Computed values

| formula | symmetry | case | functional | remark | anisotropic ¹⁸³W hyperfine coupling constant b (A∥ = a + 2b) [MHz] |
|---|---|---|---|---|---|
| HZO | Pc, no. 7 | defect pair of substitutional tungsten on the hafnium site and substitutional aluminum on the zirconium site (W(Hf)–Al(Zr)), polar orthorhombic phase, Hf and Zr in alternate (001) planes, charge -3, spin 1, about C1 symmetry, nucleus: W with 6 O at 2.09 to 2.26 Å and 1 Zr at 2.77 Å, part of the defect and with the most spin | PBEsol on HSE06 geometries | transition-metal guests' couplings missed their lab check; the orbital term is left out, and may be large; the isotropic part lacks core polarization | 6.55 |